Computed values

r2SCAN+rVV10 predicts that a freestanding (100)-oriented film of rocksalt GaN (Fm-3m, 9 cation layers thick) (bare) (remark: not checked against measurements) has an average surface M–N_5c bond length of 2.11 Å and an average Bader charge of 5-fold coordinated surface N of -1.65 e.